Calculated properties

## OH-terminated m-HfO2(-111) (terminal OH: 2.3 nm⁻², bridging OH: 2.3 nm⁻²), surface Hf atom (bonded to 6 O, and to Cl of the adsorbate; 1.6 Å below the adsorbate-free surface's top heavy atom; one of 2 alike) beside intact adsorbed AlCl3, adsorbate coverage of 0.76 per nm²
r2SCAN ΔSCF on r2SCAN+rVV10 geometries results
remark: its lab check passed, but had no case like this; its calibration, in a metal, may not carry over; less sure for a transition metal in a compound
core-level Hf 4f7/2 binding energy (from the vacuum level of the adsorbate-free surface, calibrated to one measured line): 21.55 eV